Computed values

According to harmonic transition-state theory on optB88-vdW//rev-vdW-DF2, O2* dissociation to 2 O* on Rh(211) pre-covered with 16.9 O atoms/nm² (surface cell area 1.07 nm²) (remark: the same calculation in rev-vdW-DF2 missed its lab check on clean surfaces' barriers; the surface itself rearranges; the layer rearranges into a higher form than its reference, and a lower one may exist; the layer has a lower arrangement that the search missed; may include a further rebuilding of the surface; the layer is metastable) has a log10 of the rate constant of the forward reaction in s⁻¹ at 200 °C of 10.8, a log10 of the rate constant of the forward reaction in s⁻¹ at 300 °C of 11.2 and a log10 of the rate constant of the forward reaction in s⁻¹ at 400 °C of 11.6.